Simulation summary

Q: What does DFT-r2SCAN give for the (11-20) surface plane of trigonal lithium hexafluorozirconate (t_film = 5.0 Å)?
A: The surface energy per unit area is 0.52 J m⁻².

Task: estimate the DFT-HSE06 result for the (11-20) surface plane of Y4ZnC2Bi [P-6m2, No. 187] (t_film = 9.1 Å) (remark: doubtful: it includes the strain energy of another functional's geometry).
Answer: surface energy per unit area 0.90 J m⁻²

Q: What does DFT-r2SCAN give for the (10-10) surface plane of LaIrSb [P-62m, No. 189] (t_film = 19.4 Å)?
A: The surface energy per unit area is 0.88 J m⁻².

Task: estimate the DFT-PBEsol result for the (10-10) surface plane of BaGa5 [P6/mmm, No. 191] (t_film = 7.9 Å).
Answer: surface energy per unit area 0.66 J m⁻²